mBEEF gives a (311)-oriented surface of fcc Ag (thickness t = 9.8 Å) (remark: doubtful: it includes the strain energy of another functional's geometry) a surface energy of 0.79 J/m2. As measured, Ag (Fm-3m) has a mean surface energy of 1.14 J/m² (crystal-vapour).
LAK gives GeTiO4 (space group Pmmm, no. 47) a hole mass (harmonic mean over directions) of 1.690 m_e.
DFT (r2SCAN) gives Hf6FeCo2N6 (space group Fmmm, no. 69) a density of 12.74 g/cm³, a mean distance to the nearest neighbour of 2.067 Å, a lattice constant a of 4.424 Å, a lattice constant b of 11.79 Å, a lattice constant c of 13.27 Å and a mean distance from Co to its 2 nearest neighbours of 1.956 Å.
PBEsol+DMFT predicts that a (0001)-oriented surface of VPd3 (space group P63/mmc, no. 194) (thickness t = 6.6 Å) has a calculated band gap of 0.00 eV.